Al6WTa (P-6m2, No. 187) | GGA-PBEsol | atomic volume 15.4 Å3/atom
NbLi4O4 (I4/m, No. 87) | GGA-PBE | atomic volume 11.1 Å3/atom